Compound	Symmetry	Case	Method	Lattice constant a [Å]	Lattice constant b [Å]	Lattice constant c [Å]	Mean distance from the doped site to its 4 nearest neighbours [Å]	Change in volume per atom [%]
monoclinic ordered Ga₀.₆Al₀.₄As	Cm, #8	Hg incorporated on the Ga sublattice (HgGa) (site 2 of 2), substituted fraction x = 1/9	PBE	7.064	20.46	4.081	2.637	1.273